## monoclinic HfO2, N replacing O neighboring Sn replacing Hf, charge 0, spin 1/2, on the O site with 3 Hf at a mean 2.08 Å, about C1 symmetry, nucleus: Sn with 5 O at 2.03 to 2.15 Å and 1 N at 2.06 Å, part of the defect, 2.06 Å from the atom with the most spin
DFT-HSE06 results
remark: this charge is never the stable one; the isotropic part lacks core polarization
isotropic ¹¹⁹Sn hyperfine coupling a: 482 MHz
axial ¹¹⁹Sn hyperfine coupling b (A∥ = a + 2b): 10.2 MHz

## outward diffusion of F at the Si-terminated hexagonal MoSi2(10-11) surface, the most weakly bound atom of an adsorbed layer of 5.6 F atoms/nm² (4 per cell), with the others left on the surface, from its most stable site 2.15 to 4.3 Å deep to that up to 2.15 Å deep
rev-vdW-DF2 results
remark: not checked against measurements; metastable, as a structure with a displaced host atom lies lower; the saddle leads to a state with a displaced host atom; not the effective barrier, as the route passes a lower minimum that would trap the atom
energy of the saddle point relative to the starting site (without zero-point energy): 0.16 eV

## reaction Sc(Me-amd)3* → Sc(Me-amd)2* + Me-amd* on Al/Sc-terminated Al3Sc(111) precovered with 6.9 H per nm², 2.03 nm² cell, Me-amd: N,N'-dimethylacetamidinate
rev-vdW-DF2 results
remark: the layer rearranges into a higher form than its reference, and a lower one may exist; the search may have missed a lower arrangement of the layer
Sc-N distance in the transition state (breaking bond): 2.87 Å
magnitude of the transition state's imaginary frequency (rigid slab): 37 cm-1
net Bader charge on the adsorbate in the transition state: -0.47 e
zero-point correction to the forward barrier: -0.02 eV

## splitting of surface-bound SiH3N(CH3)2 into adsorbed SiH2N(CH3)2 and one hydrogen adatom on the silicon-terminated (112) face of tetragonal WSi2 precovered with 8.0 chlorine atoms per square nanometer, 1.24 nm² cell
rev-vdW-DF2 results
remark: this method missed its lab check on clean surfaces' barriers; the layer has a lower arrangement that the search missed; the surface itself rearranges; may include a further rebuilding of the surface; it binds differently on the clean surface
energy of the transition state less that on the clean surface, both relative to the gas: 2.05 eV

## the first transition state in the aqueous oxidation of the Si-Si bond of SiF3-SiH3 (a cluster model of silicon) by H2O2 with NH3, 3 further explicit waters, etchant at 1 mol/L, its parts already together, multistep oxidation; at this point: Si-O forms
B3LYP-D4/C-PCM results
Si-Si distance (bond to the leaving group): 2.339 Å
magnitude of the imaginary frequency: 105 cm-1
Si-O distance (forming bond): 2.263 Å
angle between the forming bond and the bond to the leaving group: 80 degrees

## 2H-MoS2, Cl replacing S
DFT-HSE06 results
remark: this method missed its lab check
transition level below conduction band (+1/0): 0.53 eV

## rutile GeO2 (P42/mnm) with Sb/(Sb+Ge) = 6.25% (2.2×10²¹ cm⁻³), periodic array of neutral dopants, at the undoped r2SCAN lattice, no spin-orbit coupling
DFT-r2SCAN results
remark: not checked against measurements
shift of the valence band edge on doping (aligned at the host's cores): -0.104 eV
spectral weight kept by the valence band edge: 98 %
share of the valence band edge on Sb: 0.0 %
shift of the conduction band edge on doping (aligned at the host's cores): -0.166 eV
spectral weight kept by the conduction band edge: 99 %
share of the conduction band edge on Sb: 7.7 %

## CH3-precovered (7.2 nm⁻²), Al-terminated Al3Ta(110) with adsorbed Ta(CH3)3Cl2, 1.4 nm² cell
r2SCAN+rVV10//rev-vdW-DF2 results
remark: the same calculation in rev-vdW-DF2 missed its lab check on clean surfaces; the layer has a lower arrangement that the search missed
adsorption energy (negative if bound): -0.46 eV

## monoclinic ZrO2 [P21/c], W on Zr's site, charge 0, spin 1, about C1 symmetry, nucleus: O with 2 Zr at 2.05 to 2.13 Å and 1 W at 2.06 Å, 2.06 Å from the atom with the most spin
r2SCAN on HSE06 geometries results
quadrupole coupling eQVzz/h of ¹⁷O: -2.72 MHz
net spin on the atom (in its Voronoi cell): 0.083 electrons

## reaction Ru(C2H5)Cp(CO)2* + O* → Ru(cyclo[CCHCHCHCH])(C2H5)(CO)2* + OH* on Ru(10-15) precovered with 5.9 O per nm², 1.69 nm² cell
rev-vdW-DF2 results
remark: this method missed its lab check on clean surfaces' barriers; the layer rearranges into a higher form than its reference, and a lower one may exist; the barrier may be far too high, as the path may not begin at the reactant's lowest pose; the search may have missed a lower arrangement of the layer
activation barrier from the separately adsorbed reactants: 2.02 eV

## bilayer of GaSe-type Ga2SSe (Se-Ga-Ga-S from the bottom) on PtSe2 sliding from AbC AccA to AbC BaaB stacking, sites lettered from the bottom, anions in capitals, strained to a common lattice
r2SCAN+rVV10 results
remark: not checked against measurements
lattice constant: 3.675 Å
biaxial strain of the PtSe2 layer: -0.32 %
biaxial strain of the GaSe-type Ga2SSe (Se-Ga-Ga-S from the bottom) layer: 0.31 %
magnitude of the electrostatic potential step across a lone GaSe-type Ga2SSe layer on this lattice: 0.214 V
change in the electrostatic potential step (vacuum above minus below): -95.7 mV
switchable 2D polarization (half the magnitude of the change in the vertical dipole per area): 0.424 pC/m

## missing silicon atom with 4 added H near the interface of amorphous SiO2 on amorphous InGaZnO4, 1.8 Å into the amorphous SiO2 from interface 1
DFT-r2SCAN results
remark: one site in one model; includes a wider rearrangement of the stack; not checked against measurements
binding energy (positive if bound) relative to 4 separate atoms of interstitial H 4.1 Å into the amorphous SiO2 (Fermi level at the VBM of amorphous InGaZnO4): 2.35 eV
binding energy (positive if bound) relative to 4 separate atoms of interstitial H 4.1 Å into the amorphous SiO2 (Fermi level at mid-gap of amorphous InGaZnO4): 5.96 eV

## hydroxylated α-cristobalite SiO2(101) (single silanols, 4.9 OH/nm²), reaction O-Si(OMe)3* + H2O → O-Si(OH)(OMe)2* + MeOH (co-reactant's ligand exchange; following O-H* + Si(OMe)4 → O-Si(OMe)3* + MeOH; the grafted Si is bonded to one O of the surface), 1.63 nm² cell
transition-state theory on RPBE//r2SCAN+rVV10 results
remark: r2SCAN+rVV10 missed its lab check on barriers; a higher saddle may lie on the way
log10 of the rate of crossing the barrier in s⁻¹ (from the gas at 1 Torr, per free site, 100 °C): -16.5
log10 of the rate of crossing the barrier in s⁻¹ (from the gas at 1 Torr, per free site, 200 °C): -13.0
log10 of the rate of crossing the barrier in s⁻¹ (from the gas at 1 Torr, per free site, 300 °C): -10.8
log10 of the rate of crossing the barrier in s⁻¹ (from the gas at 1 Torr, per free site, 400 °C): -9.2
log10 of the rate constant of crossing the barrier in s⁻¹ (from the adsorbed state, 100 °C): -9.9
log10 of the rate constant of crossing the barrier in s⁻¹ (from the adsorbed state, 200 °C): -5.6

## polar Pca2₁ HfO2 with cation-site fractions of 6.25% Y and 3.12% W, stress-free, one quasi-random Hf29Y2WO64 cell, uniform polarization reversal with oxygen crossing the cation planes, through Pbcm
DFT-r2SCAN results
remark: not checked against measurements
switching barrier: 175.7 meV per formula unit
energy of the reversed state relative to the start, with the dopants left in place: 1.1 meV per formula unit
spontaneous polarization (half the charge switched along c): 69.5 μC/cm²

## bixbyite Y2O3, Y monovacancy, on the Y site with 6 O neighbours at a mean 2.28 Å, net spin 2 μB at charge +1 and 1 μB at charge 0
DFT-HSE06 results
mass-weighted displacement ΔQ between the charge states (+1/0): 2.67 amu^½ Å
largest displacement of an atom between the charge states (+1/0): 0.18 Å

## Rh(CH2CHCH2)3 on the (111) surface of rhodium precovered with 3.2 CH2CHCH2 species per nm², 1.57 nm² cell
optB88-vdW//rev-vdW-DF2 results
remark: the same calculation in rev-vdW-DF2 missed its lab check on clean surfaces; it may split as it lands; it binds differently on the clean surface
change in adsorption energy from the clean surface (positive if weaker): 1.17 eV

## clean (110) surface of molybdenum, surface Mo atom (bonded to H and 10 Mo, and to Si of the adsorbate; level with the adsorbate-free surface's top heavy atom) beside intact adsorbed SiH2, coverage 0.89 per nm²
r2SCAN ΔSCF on r2SCAN+rVV10 geometries results
remark: its lab check passed, but had no case like this; at best metastable, as a reacted form is lower
core-level Mo 3d5/2 binding energy (from the Fermi level, calibrated to one measured line): 227.62 eV
core-level Mo 3d5/2 binding-energy shift (relative to the substrate's own line): -0.28 eV
initial-state part of the Mo 3d5/2 shift (relative to the substrate's own line): -0.26 eV
final-state (screening) part of the Mo 3d5/2 shift (relative to the substrate's own line): -0.02 eV

## interstitial O2 in an amorphous In–Ga–Zn oxide with atomic ratio In:Ga:Zn = 2:1:1
HSE06 (relaxed in HSE06) results
remark: a learned potential made the glass; not checked against measurements, and a related check on crystals missed
standard deviation over sites beside voids of the transition level (0/-1): 0.30 eV

## amorphous ZrSiO4 with one added Ag atom, Fermi level at mid-gap
DFT-r2SCAN results
remark: not checked against measurements; a learned potential made the glass
most stable charge state: 1 e

## zircon (ZrSiO4), Y replacing Zr neighboring H at an interstitial site, in its lowest form at each charge
DFT-HSE06 results
remark: not checked against measurements
change in formation energy at a hydrostatic volume change of -1.5% (charge 0): 209 meV
change in formation energy at a hydrostatic volume change of +1.5% (charge 0): -208 meV
change in formation energy at -2% biaxial strain in the (001) plane (charge 0): 426 meV
change in formation energy at +2% biaxial strain in the (001) plane (charge 0): -385 meV
change in formation energy at -1% strain under uniaxial stress along [100] in the most favourable orientation (charge 0): 66 meV
change in formation energy at +1% strain under uniaxial stress along [100] in the most favourable orientation (charge 0): -130 meV

## amorphous Ga-Zn oxide (Ga:Zn = 1:2), Zn atom (bonded to 4 O; 3.58 Å from the defect) at an O vacancy holding one H (charge +1; as H on metal; the missing O was bonded to 1 Ga and 2 Zn; nearest metals Ga at 1.8 Å, Zn at 1.9 Å, Zn at 2.4 Å, Zn at 3.3 Å and Zn at 3.4 Å)
LAK on r2SCAN geometries results
remark: such values missed their lab check; a learned potential made the glass
quadrupole coupling C_Q of ⁶⁷Zn: -24.4 MHz

## polar Pca2₁ Hf0.5Zr0.5O2 with cation-site fractions of 9.38% Sc and 9.38% V, stress-free, one quasi-random Hf13Zr13Sc3V3O64 cell
DFT-PBEsol results
remark: not checked against measurements; uncertain, as one strain is very soft
Hill bulk modulus: 152 GPa
Hill shear modulus: 60 GPa

## Ti2AlN [P63/mmc, no. 194], vacancy-assisted Na migration, on Al's site, paired with a vacancy of Al
PBEsol on r2SCAN geometries results
remark: not checked against measurements
solute-vacancy binding energy (positive if they attract): -0.03 eV

## O_i defect in amorphous In-Zn oxide, cation ratio In:Zn = 5:1, at a site where it rests at charge 0 as a peroxide ion, with O bonded to In at 2.19 Å, In at 2.20 Å, In at 2.64 Å, and O bonded to In at 2.13 Å, In at 2.29 Å
HSE06 (relaxed in HSE06) results
remark: a learned potential made the glass; not checked against measurements, and a related check on crystals missed; the RPA puts such levels lower in energy; one site in one model; includes a lasting rearrangement of the glass
transition level below conduction band (0/-2): 0.59 eV